Calculated properties

manganese germanium nitride in P63/mmc was studied in GGA-PBEsol, where its isotropic aggregate VS equals 4.068 km/s and its Debye temperature from elastic constants equals 616.5 K.